DFT results

| formula | case | theory | remark | activation energy of the defect's diffusivity (charge +1, 100 to 400 °C) [eV] | log10 of the diffusivity's Arrhenius prefactor in cm²/s (charge +1, 100 to 400 °C) |
|---|---|---|---|---|---|
| interstitial hydrogen in amorphous indium magnesium oxide (In:Mg = 5:1) | simulation cell of 145 atoms, sample ID 3 | r2SCAN + transition-state theory | a learned potential made the glass; the activation energy is too high, to judge by measurements on In-Ga-Zn oxides | 1.22 | -1.1 |
| interstitial H in non-crystalline SnO2 | simulation cell of 156 atoms, sample ID 6 | HSE06 + transition-state theory with r2SCAN prefactors | a learned potential made the glass; the activation energy is too high, to judge by measurements on In-Ga-Zn oxides | 1.31 | -1.8 |